DFT results

| Formula | Space group | Method | Result |
|---|---|---|---|
| Ti6C2N | P42/mnm | r²SCAN | rms displacement of Ti along c at 298 K 0.057 angstrom; r.m.s. amplitude of thermal vibration of Ti transverse to the c-axis at T = 298 K 0.061 angstrom; rms displacement of C along c at 298 K 0.060 angstrom; r.m.s. amplitude of thermal vibration of C transverse to the c-axis at T = 298 K 0.066 angstrom; rms displacement of N along c at 298 K 0.059 angstrom; r.m.s. amplitude of thermal vibration of N transverse to the c-axis at T = 298 K 0.063 angstrom |
| Ti3Pt4Sb4 | I-42m | r²SCAN | rms displacement of Ti along c at 298 K 0.069 angstrom; r.m.s. amplitude of thermal vibration of Ti transverse to the c-axis at T = 298 K 0.069 angstrom; rms displacement of Pt along c at 298 K 0.070 angstrom; r.m.s. amplitude of thermal vibration of Pt transverse to the c-axis at T = 298 K 0.070 angstrom; rms displacement of Sb along c at 298 K 0.071 angstrom; r.m.s. amplitude of thermal vibration of Sb transverse to the c-axis at T = 298 K 0.072 angstrom |
| 4H-silicon carbide | - | r²SCAN | rms displacement of Si along c at 298 K 0.050 angstrom; r.m.s. amplitude of thermal vibration of Si transverse to the c-axis at T = 298 K 0.049 angstrom; rms displacement of C along c at 298 K 0.054 angstrom; r.m.s. amplitude of thermal vibration of C transverse to the c-axis at T = 298 K 0.054 angstrom |
| Co3B7O13I | R3c | r2SCAN+U | rms displacement of Co along c at 298 K 0.077 angstrom; r.m.s. amplitude of thermal vibration of Co transverse to the c-axis at T = 298 K 0.079 angstrom; rms displacement of B along c at 298 K 0.065 angstrom; r.m.s. amplitude of thermal vibration of B transverse to the c-axis at T = 298 K 0.059 angstrom; rms displacement of O along c at 298 K 0.066 angstrom; r.m.s. amplitude of thermal vibration of O transverse to the c-axis at T = 298 K 0.062 angstrom |
| CaTi4O8 | P-1 | r2SCAN+U | rms vibrational amplitude of Ca in the a direction at 298 K 0.105 angstrom; rms vibrational amplitude of Ca in the b direction at 298 K 0.097 angstrom; rms displacement of Ca along c at 298 K 0.082 angstrom; rms vibrational amplitude of Ti in the a direction at 298 K 0.061 angstrom; rms vibrational amplitude of Ti in the b direction at 298 K 0.063 angstrom; rms displacement of Ti along c at 298 K 0.087 angstrom |
| Sr2ZnAsP | Cmc21 | r2SCAN+rVV10 | rms vibrational amplitude of As in the a direction at 298 K 0.082 angstrom; rms vibrational amplitude of As in the b direction at 298 K 0.097 angstrom; rms displacement of As along c at 298 K 0.089 angstrom; rms vibrational amplitude of P in the a direction at 298 K 0.084 angstrom; rms vibrational amplitude of P in the b direction at 298 K 0.092 angstrom; rms displacement of P along c at 298 K 0.105 angstrom |
| C6H12N6O10Zn | P-1 | r2SCAN+rVV10 | rms vibrational amplitude of H in the a direction at 298 K 0.209 angstrom; rms vibrational amplitude of H in the b direction at 298 K 0.179 angstrom; rms displacement of H along c at 298 K 0.199 angstrom |
| Na3Ca2TaO6 | Fddd | r²SCAN | rms vibrational amplitude of Ta in the a direction at 298 K 0.061 angstrom; rms vibrational amplitude of Ta in the b direction at 298 K 0.059 angstrom; rms displacement of Ta along c at 298 K 0.057 angstrom; rms vibrational amplitude of O in the a direction at 298 K 0.077 angstrom; rms vibrational amplitude of O in the b direction at 298 K 0.077 angstrom; rms displacement of O along c at 298 K 0.076 angstrom |
| Ag2ScAlO4 | P-3m1 | r²SCAN | rms displacement of Ag along c at 298 K 0.067 angstrom; r.m.s. amplitude of thermal vibration of Ag transverse to the c-axis at T = 298 K 0.103 angstrom; rms displacement of Sc along c at 298 K 0.094 angstrom; r.m.s. amplitude of thermal vibration of Sc transverse to the c-axis at T = 298 K 0.060 angstrom; rms displacement of Al along c at 298 K 0.071 angstrom; r.m.s. amplitude of thermal vibration of Al transverse to the c-axis at T = 298 K 0.070 angstrom |
| La2Te2S | Cmc21 | r2SCAN+rVV10 | rms vibrational amplitude of La in the a direction at 298 K 0.090 angstrom; rms vibrational amplitude of La in the b direction at 298 K 0.102 angstrom; rms displacement of La along c at 298 K 0.111 angstrom; rms vibrational amplitude of Te in the a direction at 298 K 0.100 angstrom; rms vibrational amplitude of Te in the b direction at 298 K 0.110 angstrom; rms displacement of Te along c at 298 K 0.113 angstrom |
| Mg3Se2S | Immm | r²SCAN | rms vibrational amplitude of Mg in the a direction at 298 K 0.103 angstrom; rms vibrational amplitude of Mg in the b direction at 298 K 0.105 angstrom; rms displacement of Mg along c at 298 K 0.102 angstrom; rms vibrational amplitude of Se in the a direction at 298 K 0.085 angstrom; rms vibrational amplitude of Se in the b direction at 298 K 0.082 angstrom; rms displacement of Se along c at 298 K 0.085 angstrom |
| Ni9O10 | P-1 | r2SCAN+U | rms vibrational amplitude of Ni in the a direction at 298 K 0.060 angstrom; rms vibrational amplitude of Ni in the b direction at 298 K 0.059 angstrom; rms displacement of Ni along c at 298 K 0.062 angstrom; rms vibrational amplitude of O in the a direction at 298 K 0.068 angstrom; rms vibrational amplitude of O in the b direction at 298 K 0.067 angstrom; rms displacement of O along c at 298 K 0.071 angstrom |